{"compound": "ordered Cd0.8Hg0.2Te", "space_group": "P3m1, #156", "method": "PBE", "CBM effective mass [mₑ]": 0.05}
{"compound": "SnCdO2", "space_group": "P4mm, #99", "method": "r2SCAN+rVV10", "CBM effective mass [mₑ]": 0.34}
{"compound": "ZnSnO2", "space_group": "P4mm, #99", "method": "r2SCAN+rVV10", "CBM effective mass [mₑ]": 0.52}
{"compound": "14H-SiC", "system": "+0.75% biaxial strain in the (10-10) plane", "method": "PBE+D3", "CBM effective mass [mₑ]": 0.47, "experiment": "unstrained SiC (alpha, wurtzite, P63mc): electron mass 0.6 m_e (300 K)"}
{"compound": "Na2TaNbO6", "space_group": "Pmm2", "method": "PBEsol", "remark": "doubtful", "CBM effective mass [mₑ]": 0.41}
{"compound": "ordered Sr0.5Ca0.5Mo0.5W0.5O4", "space_group": "I-4, #82", "system": "+3% biaxial strain in the (001) plane, other dimensions held", "method": "PBE", "remark": "doubtful", "CBM effective mass [mₑ]": 3.01}
{"compound": "PbGeS2", "space_group": "Pmc2_1, #26", "method": "optB88-vdW", "CBM effective mass [mₑ]": 0.61}
{"compound": "ordered Na0.5Li0.5S", "space_group": "P3m1, #156", "system": "-1.5% biaxial strain in the (0001) plane", "method": "PBEsol", "CBM effective mass [mₑ]": 0.45}
{"compound": "ordered Hf0.5Ti0.5O2", "space_group": "Pc, #7", "method": "PBEsol", "remark": "doubtful", "CBM effective mass [mₑ]": 2.90}
{"compound": "carobbiite (KF)", "system": "+2% uniaxial strain along [001], other dimensions held", "method": "revPBE+D3(BJ)", "CBM effective mass [mₑ]": 0.56}
{"compound": "Ge3Si13", "space_group": "Cm", "system": "+1.6% biaxial strain in the (001) plane, other dimensions held", "method": "PBE", "CBM effective mass [mₑ]": 0.28}
{"compound": "cubic SnTiO3", "method": "r²SCAN", "remark": "doubtful", "CBM effective mass [mₑ]": 0.69}